Formula & Space group & Method & Result \\
\hline
TaPt6Ga & Amm2 & r2SCAN & density of states within about 0.4 eV of the Fermi level 0.286 states/eV per atom; energy relative to the P4/mmm order 8.021 meV/atom \\
Ag2CuNTe4 & I-4, #82 & HSE06 & density of states within about 0.4 eV of the Fermi level 0.229 states/eV per atom \\